Compound & Symmetry & Case & Theory & Remark & Result \\
\hline
ZnInGaO$_{4}$ & R3m & O vacancy, ordered model, (1 Zn + 3 In)-coordinated O site, neutral, averaged over directions & r2SCAN + T-matrix and Boltzmann transport & this method missed its lab check; the real, disordered material conducts heat much less well; a lower structure may have been missed; this charge state may not be the stable one & n$_{defect}$ for a 10% reduction in κ$_{L}$ at 300 K 1.5e+19 cm⁻³; n$_{defect}$ for a 50% reduction in κ$_{L}$ at 300 K 4e+20 cm⁻³ \\
Si-I & - & Ga substitutional ($\mathrm{Ga_{Si}}$), charge -1, no free-carrier scattering & PBEsol (partly with r2SCAN force constants) + T-matrix and Boltzmann transport & the same calculation in r2SCAN missed its lab check on dopants that give free carriers & n$_{defect}$ for a 10% reduction in κ$_{L}$ at 300 K 8.6e+18 cm⁻³; n$_{defect}$ for a 50% reduction in κ$_{L}$ at 300 K 2.2e+20 cm⁻³ \\
baddeleyite-type HfO$_{2}$ & - & C atom occupying a Hf lattice site ($\mathrm{C_{Hf}}$), charge -4, C relaxed off the site, like an interstitial beside a vacancy, no free-carrier scattering, averaged over directions & PBEsol (partly with r2SCAN force constants) + T-matrix and Boltzmann transport & the same calculation in r2SCAN missed its lab check on dopants that give free carriers; the defect's scattering is probably a little low; the host's anharmonic force constants fit less well than usual & n$_{defect}$ for a 10% reduction in κ$_{L}$ at 300 K 1.5e+19 cm⁻³; n$_{defect}$ for a 50% reduction in κ$_{L}$ at 300 K 2.1e+20 cm⁻³ \\
4H-SiC & - & Au atom occupying a Si lattice site ($\mathrm{Au_{Si}}$), 4H polytype, hexagonal (h) Si site, neutral, 3 unpaired electrons, averaged over directions & r2SCAN + T-matrix and Boltzmann transport & this method missed its lab check; leaves out scattering by the defect's spin or reorientation & n$_{defect}$ for a 10% reduction in κ$_{L}$ at 300 K 2e+18 cm⁻³; n$_{defect}$ for a 50% reduction in κ$_{L}$ at 300 K 3.7e+19 cm⁻³ \\
alpha-Al$_{2}$O$_{3}$ & R$\bar{3}$c & Hf atom occupying an Al lattice site ($\mathrm{Hf_{Al}}$), neutral, 1 unpaired electron, averaged over directions & HSE06 (partly with r2SCAN force constants) + T-matrix and Boltzmann transport & the same calculation in r2SCAN missed its lab check; leaves out scattering by the defect's spin or reorientation; may not be converged in the phonon mesh; the force constants are rough & n$_{defect}$ for a 10% reduction in κ$_{L}$ at 300 K 1.3e+19 cm⁻³; n$_{defect}$ for a 50% reduction in κ$_{L}$ at 300 K 2.3e+20 cm⁻³ \\
Ge-I & - & W substitutional ($\mathrm{W_{Ge}}$), neutral, 2 unpaired electrons & HSE06 (partly with r2SCAN force constants) + T-matrix and Boltzmann transport & the same calculation in r2SCAN missed its lab check; leaves out scattering by the defect's spin or reorientation; from a small supercell, whose images affect the defect strongly & n$_{defect}$ for a 10% reduction in κ$_{L}$ at 300 K 7.3e+18 cm⁻³; n$_{defect}$ for a 50% reduction in κ$_{L}$ at 300 K 1.6e+20 cm⁻³ \\
wurtzite GaN & P6$_{3}$mc & W atom occupying a Ga lattice site ($\mathrm{W_{Ga}}$), charge +3, no free-carrier scattering, averaged over directions & HSE06 (partly with r2SCAN force constants) + T-matrix and Boltzmann transport & the same calculation in r2SCAN missed its lab check on dopants that give free carriers; the defect's scattering is probably a little low; from a small supercell, whose images affect the defect strongly & n$_{defect}$ for a 10% reduction in κ$_{L}$ at 300 K 3.2e+18 cm⁻³; n$_{defect}$ for a 50% reduction in κ$_{L}$ at 300 K 4.8e+19 cm⁻³ \\
zinc-blende BP & F$\bar{4}$3m & Cr atom occupying a B lattice site ($\mathrm{Cr_{B}}$), charge +1, 2 unpaired electrons, no free-carrier scattering & r2SCAN + T-matrix and Boltzmann transport & this method missed its lab check on dopants that give free carriers; leaves out scattering by the defect's spin or reorientation & n$_{defect}$ for a 10% reduction in κ$_{L}$ at 300 K 1.3e+18 cm⁻³; n$_{defect}$ for a 50% reduction in κ$_{L}$ at 300 K 2.9e+19 cm⁻³ \\
α-Ga$_{2}$O$_{3}$ & - & H interstitial ($\mathrm{H_{i}}$), charge +1, no free-carrier scattering, averaged over directions & PBEsol (partly with r2SCAN force constants) + T-matrix and Boltzmann transport & the same calculation in r2SCAN missed its lab check on dopants that give free carriers; the defect's scattering is probably a little low & n$_{defect}$ for a 10% reduction in κ$_{L}$ at 300 K 1.9e+20 cm⁻³ \\
cubic diamond (C) & - & As interstitial ($\mathrm{As_{i}}$), charge +2, 1 unpaired electron, no free-carrier scattering & PBEsol (partly with r2SCAN force constants) + T-matrix and Boltzmann transport & the same calculation in r2SCAN missed its lab check on dopants that give free carriers; leaves out scattering by the defect's spin or reorientation; from a small supercell, whose images affect the defect strongly & n$_{defect}$ for a 10% reduction in κ$_{L}$ at 300 K 7.4e+17 cm⁻³; n$_{defect}$ for a 50% reduction in κ$_{L}$ at 300 K 1.1e+19 cm⁻³ \\
cubic BAs & - & Si atom occupying an As lattice site ($\mathrm{Si_{As}}$), charge -1, no free-carrier scattering & r2SCAN + T-matrix and Boltzmann transport & this method missed its lab check on dopants that give free carriers & n$_{defect}$ for a 10% reduction in κ$_{L}$ at 300 K 1e+18 cm⁻³; n$_{defect}$ for a 50% reduction in κ$_{L}$ at 300 K 1.2e+19 cm⁻³ \\
bixbyite In$_{2}$O$_{3}$ & - & Sb atom occupying an In lattice site ($\mathrm{Sb_{In}}$), S6-symmetric In site, charge +2, no free-carrier scattering & r2SCAN + T-matrix and Boltzmann transport & this method missed its lab check on dopants that give free carriers; the defect's scattering is probably a little low & n$_{defect}$ for a 10% reduction in κ$_{L}$ at 300 K 2.6e+20 cm⁻³ \\
wurtzite AlN & P6$_{3}$mc & P interstitial ($\mathrm{P_{i}}$), charge -1, no free-carrier scattering, averaged over directions & PBEsol (partly with r2SCAN force constants) + T-matrix and Boltzmann transport & the same calculation in r2SCAN missed its lab check on dopants that give free carriers; the defect's scattering is probably a little low & n$_{defect}$ for a 10% reduction in κ$_{L}$ at 300 K 1.5e+18 cm⁻³; n$_{defect}$ for a 50% reduction in κ$_{L}$ at 300 K 2.4e+19 cm⁻³ \\
zinc-blende InP & F-43m & interstitial Li, charge +1, no free-carrier scattering & PBEsol (partly with r2SCAN force constants) + T-matrix and Boltzmann transport & the same calculation in r2SCAN missed its lab check on dopants that give free carriers; the defect's scattering is probably a little low & n$_{defect}$ for a 10% reduction in κ$_{L}$ at 300 K 1.8e+19 cm⁻³; n$_{defect}$ for a 50% reduction in κ$_{L}$ at 300 K 3e+20 cm⁻³ \\
B3 AlAs & - & C atom occupying an Al lattice site ($\mathrm{C_{Al}}$), neutral, 1 unpaired electron & HSE06 (partly with r2SCAN force constants) + T-matrix and Boltzmann transport & the same calculation in r2SCAN missed its lab check; leaves out scattering by the defect's spin or reorientation; the change in the bonds probably reaches beyond the atoms calculated; from a small supercell, whose images affect the defect strongly & n$_{defect}$ for a 10% reduction in κ$_{L}$ at 300 K 9.6e+18 cm⁻³; n$_{defect}$ for a 50% reduction in κ$_{L}$ at 300 K 1.3e+20 cm⁻³ \\
β-Si$_{3}$N$_{4}$ & - & Mg interstitial ($\mathrm{Mg_{i}}$), charge +2, no free-carrier scattering, averaged over directions & PBEsol (partly with r2SCAN force constants) + T-matrix and Boltzmann transport & the same calculation in r2SCAN missed its lab check on dopants that give free carriers; the defect's scattering is probably a little low; this method makes the pure crystal's conductivity far too high; a defect's relative effect may be much too large; rough, as an atom is too loosely held to be harmonic & n$_{defect}$ for a 10% reduction in κ$_{L}$ at 300 K 2.3e+19 cm⁻³; n$_{defect}$ for a 50% reduction in κ$_{L}$ at 300 K 3.1e+20 cm⁻³ \\
zinc-blende InAs & - & Sb atom occupying an In lattice site ($\mathrm{Sb_{In}}$), charge +2, no free-carrier scattering & HSE06 (partly with r2SCAN force constants) + T-matrix and Boltzmann transport & the same calculation in r2SCAN missed its lab check on dopants that give free carriers; the defect's scattering is probably a little low & n$_{defect}$ for a 10% reduction in κ$_{L}$ at 300 K 3.9e+19 cm⁻³; n$_{defect}$ for a 50% reduction in κ$_{L}$ at 300 K 8.6e+20 cm⁻³ \\
zinc-blende AlP & F-43m & Ta on Al's site, neutral, 2 unpaired electrons & HSE06 (partly with r2SCAN force constants) + T-matrix and Boltzmann transport & the same calculation in r2SCAN missed its lab check; leaves out scattering by the defect's spin or reorientation & n$_{defect}$ for a 10% reduction in κ$_{L}$ at 300 K 1.4e+18 cm⁻³; n$_{defect}$ for a 50% reduction in κ$_{L}$ at 300 K 4.6e+19 cm⁻³ \\
rutile SnO$_{2}$ & - & Nb atom occupying a Sn lattice site ($\mathrm{Nb_{Sn}}$), charge +1, no free-carrier scattering, averaged over directions & r2SCAN + T-matrix and Boltzmann transport & this method missed its lab check on dopants that give free carriers; the defect's scattering is probably a little low; the change in the bonds probably reaches beyond the atoms calculated & n$_{defect}$ for a 10% reduction in κ$_{L}$ at 300 K 7.1e+19 cm⁻³ \\
zinc-blende Ge$_{0.5}$Si$_{0.5}$ & - & H interstitial ($\mathrm{H_{i}}$), ordered model, charge -1, no free-carrier scattering & r2SCAN + T-matrix and Boltzmann transport & this method missed its lab check on dopants that give free carriers; the real, disordered material conducts heat much less well & n$_{defect}$ for a 10% reduction in κ$_{L}$ at 300 K 1.5e+19 cm⁻³; n$_{defect}$ for a 50% reduction in κ$_{L}$ at 300 K 2.1e+20 cm⁻³ \\
cubic GaAs & - & B interstitial ($\mathrm{B_{i}}$), charge +1, no free-carrier scattering & PBEsol (partly with r2SCAN force constants) + T-matrix and Boltzmann transport & the same calculation in r2SCAN missed its lab check on dopants that give free carriers; the defect's scattering is probably a little low; from a small supercell, whose images affect the defect strongly & n$_{defect}$ for a 10% reduction in κ$_{L}$ at 300 K 5.8e+18 cm⁻³; n$_{defect}$ for a 50% reduction in κ$_{L}$ at 300 K 1.2e+20 cm⁻³ \\
BN & F$\bar{4}$3m & Ta atom occupying a B lattice site ($\mathrm{Ta_{B}}$), neutral, 2 unpaired electrons & r2SCAN + T-matrix and Boltzmann transport & this method missed its lab check; leaves out scattering by the defect's spin or reorientation & n$_{defect}$ for a 10% reduction in κ$_{L}$ at 300 K 1.8e+18 cm⁻³; n$_{defect}$ for a 50% reduction in κ$_{L}$ at 300 K 4.1e+19 cm⁻³ \\